Simulation summary

[HSE06] CaK2Br4, (100) slab, roughly 12 angstroms thick, using the ordered phase's crystallographic axes, outermost bromine atoms replaced by iodine: computed smallest direct gap = 4.987 eV
[PET-OMat-S (machine-learned potential)] AgAs2 (P2_1/c): formation energy = 0.06 eV per atom